When t-HfO2:La (P42/nmc) with 6.25% La on the cation sublattice and 1.56% charge-compensating V_O on the O sublattice (clamped to the polar phase's (111) plane at +1% biaxial strain, in its own lowest orientation, one quasi-random Hf30La2O63 cell) is calculated with HSE06 on r2SCAN+rVV10 geometries (remark: the same calculation in r2SCAN+rVV10 missed its lab check; the tetragonal cell is distorted, and is tetragonal only on average), the energy above the polar Pca2_1 film is 22.0 meV per formula unit.